Computed values

DFT (r2SCAN) run on wurtzite ZnO, fluorine replacing oxygen paired with nitrogen replacing oxygen (F_O–N_O), charge +1, Cs symmetry, atom: the defect's F, with 4 Zn as neighbours finished: highest local vibrational mode (LVM) frequency with only this atom allowed to move = 266 cm-1, ν̃_E (intermediate-stiffness axis, all other atoms fixed) = 262 cm-1, lowest vibrational wavenumber from the single-atom partial Hessian (all other atoms frozen) = 222 cm-1
DFT (r2SCAN) run on hexagonal La2O3, nitrogen replacing oxygen paired with an oxygen-site vacancy (N_O–V_O), charge -1, at a 4-fold site of O and a 6-fold site of O, Cs symmetry, atom: the defect's N, with 4 La as neighbours finished: highest local vibrational mode (LVM) frequency with only this atom allowed to move = 485 cm-1, ν̃_E (intermediate-stiffness axis, all other atoms fixed) = 473 cm-1, lowest vibrational wavenumber from the single-atom partial Hessian (all other atoms frozen) = 412 cm-1
RPBE at r2SCAN's lattice run on zinc-blende CdTe, arsenic replacing tellurium paired with chlorine replacing tellurium (As_Te–Cl_Te), charge 0, Cs symmetry, atom: the defect's Cl, with 3 Cd as neighbours (remark: the structure may be metastable in r2SCAN) finished: highest single-atom vibrational wavenumber in a 64-site cell with one k-point and all other atoms frozen = 122 cm-1
DFT (r2SCAN) run on HfO2 in Pca21, C on O's site next to Ti on Hf's site, charge +2, at a 3-fold site of O, C1 symmetry, atom: the defect's C, with 2 O, 1 Ti and 1 Hf as neighbours finished: highest local vibrational mode (LVM) frequency with only this atom allowed to move = 853 cm-1, ν̃_E (intermediate-stiffness axis, all other atoms fixed) = 608 cm-1, lowest vibrational wavenumber from the single-atom partial Hessian (all other atoms frozen) = 599 cm-1